Calculated properties

crystal  symmetry  method  refractive index at 589 nm (along a)  refractive index at 589 nm (along b)  refractive index at 589 nm (along c)
SrLa2Se4  Cmcm, #63  r2SCAN+rVV10 shifted to the HSE06 gap  2.67  2.66  2.60